{"compound": "(101) surface of α-cristobalite SiO2 with a single-silanol density of 4.9 nm⁻²", "system": "Ta atom (in Cl3HTa; bonded to H and 3 Cl, and to 2 O of the surface) of the adsorbed product of the step O-TaCl4* + SiH4 → O-TaHCl3* + SiH3Cl (earlier: TaCl5 binds at O-H and loses Cl as HCl), coverage 0.61 per nm²", "method": "PBEsol ΔSCF on r²SCAN+rVV10 geometries", "remark": "not checked against measurements; the product may have lower forms; less sure for a transition metal in a compound", "Ta 4f7/2 CLS relative to Ta coordinated to 5 Cl in an isolated TaCl5 molecule [eV]": -1.20}
{"compound": "clean, distorted cubic TaN(100) surface", "system": "surface Ta atom (bonded to 5 N, and to 2 C of the adsorbate; 0.6 Å below the adsorbate-free surface's top heavy atom; one of 2 alike) beside intact adsorbed pyridine, coverage 0.65 per nm²", "method": "PBEsol ΔSCF on r²SCAN+rVV10 geometries", "remark": "its lab check passed, but had no case like this; the thin slab distorts; the surface is metastable, as it has a lower form; the slab is probably too thin, so it may be 0.4 eV off", "binding energy offset of the tantalum 4f7/2 photoemission peak from the substrate's own peak [eV]": -0.15}